DFT results

| Formula | Space group | Theory | Largest principal refractive index | Mean Born charge of Sn [e] |
|---|---|---|---|---|
| Bi2SnTe4 | #166 | derived from perturbation theory for the dielectric response (r2SCAN) | 5.81 | 5.86 |